Simulation summary

[DFT (r2SCAN)] half-Heusler TiPtGe in F-43m, Lu substituting for Ti, 1 in 8 (remark: doubtful): net μ_spin per cell = 0.421 Bohr magnetons, maximum site-projected spin moment = 0.054 Bohr magnetons
[DFT (PBEsol)] hexagonal Ni3In, Mg substitutional on Ni, 1 out of 18: net μ_spin per cell = 0.000 Bohr magnetons, maximum site-projected spin moment = 0.000 Bohr magnetons
[optB86b-vdW] Ca8AuBi5 in I-4, #82, neutral antisite Ca on the Bi sublattice (site 2 of 2), 28-atom supercell (remark: doubtful): net μ_spin per cell = 0.382 Bohr magnetons, maximum site-projected spin moment = 0.025 Bohr magnetons
[r2SCAN+rVV10] MnNiF6 in R-3, neutral Ni vacancy, 32-atom cell: net μ_spin per cell = 18.07 Bohr magnetons, maximum site-projected spin moment = 2.629 Bohr magnetons
[DFT (PBEsol)] Ga5Al3N8 in R3m, O substituting for N (site 3 of 8), 4.17% O (remark: doubtful): net μ_spin per cell = 0.094 Bohr magnetons, maximum site-projected spin moment = 0.002 Bohr magnetons
[DFT (PBEsol)] Ba2LaRuO6 in P-1, Sr substituting for Ba, 1 in 6 (remark: not the ground state): net μ_spin per cell = 9 Bohr magnetons, maximum site-projected spin moment = 1.670 Bohr magnetons
[r2SCAN+rVV10] WMo3SSe7 in P3m1, neutral Mo-on-Se antisite (site 3 of 7), 36-atom cell: net μ_spin per cell = 2 Bohr magnetons, maximum site-projected spin moment = 1.639 Bohr magnetons
[DFT (PBEsol)] Sn2Si5 in C2/m, #12, Bi substitutional on Si (site 2 of 5), 1 out of 30 (remark: doubtful): net μ_spin per cell = 0.239 Bohr magnetons, maximum site-projected spin moment = 0.021 Bohr magnetons
[DFT (PBEsol)] ordered In0.25Ga0.25Al0.5P in R3m, #160, neutral P vacancy defect (next to 1 Al and 3 In), 32-atom supercell (remark: doubtful): net μ_spin per cell = 0.092 Bohr magnetons, maximum site-projected spin moment = 0.009 Bohr magnetons
[BEEF-vdW] LaCoN3 in C2/m, Fe substituting for Co, 25% Fe: net μ_spin per cell = 1.001 Bohr magnetons, maximum site-projected spin moment = 1.109 Bohr magnetons
[DFT (PBEsol)] chalcopyrite CuAlS2 in I-42d, Co substituting for Al, 1 in 8: net μ_spin per cell = 2 Bohr magnetons, maximum site-projected spin moment = 1.602 Bohr magnetons
[r2SCAN+rVV10] cubic double perovskite Sr2AlNbO6, Na substitutional on Al, 1 out of 4: net μ_spin per cell = 2 Bohr magnetons, maximum site-projected spin moment = 0.436 Bohr magnetons
[LDA+U] Cs2PuO2Cl4 in C2/m, N substituting for O, 25% N: net μ_spin per cell = 3 Bohr magnetons, maximum site-projected spin moment = 2.338 Bohr magnetons
[vdW-DF2] ordered AlAs0.75Sb0.25 in I212121, #24, S substitutional on Sb, 1 out of 4 (remark: doubtful): net μ_spin per cell = 0.181 Bohr magnetons, maximum site-projected spin moment = 0.010 Bohr magnetons
[DFT (r2SCAN)] BaCu3O4 in Cmmm, #65, Y substitutional on Ba, 1 out of 4 (remark: doubtful: the moment doesn't fit the electron count, so bands are partly filled on this k-mesh): net μ_spin per cell = 3.995 Bohr magnetons, maximum site-projected spin moment = 0.557 Bohr magnetons
[hybrid DFT (HSE06)] H6PNO4 in I-42d, Si substituting for P, 1 in 4: net μ_spin per cell = 1 Bohr magnetons